{"compound": "C5P4", "space_group": "R3c, #161", "system": "at 1 GPa", "method": "rVV10", "remark": "without LO-TO splitting", "highest zone-center phonon [cm⁻¹]": 1494}
{"compound": "Sc2Pt4ZnCd", "space_group": "Cmmm, #65", "method": "HSE06", "bulk modulus [GPa]": 163}
{"compound": "Zr3CuPd2Al3", "space_group": "P-62m, #189", "method": "PBEsol", "volume [Å³ per atom]": 17.0}
{"compound": "Si3Ge3N8", "space_group": "R-3m, #166", "method": "HISS+SOC", "lowest optical phonon at the zone centre (negative if imaginary) [cm⁻¹]": 239.6}
{"compound": "In10PN", "space_group": "P2/m, #10", "method": "HSE06", "formation energy [eV per atom]": 0.12}
{"compound": "MnPt5", "space_group": "Cmmm, #65", "method": "r2SCAN", "remark": "without LO-TO splitting", "highest zone-center phonon [cm⁻¹]": 215}
{"compound": "BaCa2S3", "space_group": "Immm, #71", "method": "r2SCAN", "electron effective mass [electron masses]": 0.49}
{"compound": "cubic spinel zinc orthosilicate", "method": "HSEsol+SOC", "calculated band gap [eV]": 4.68, "expt.": "Zn2SiO4 (willemite, R-3): band gap 5.4 eV"}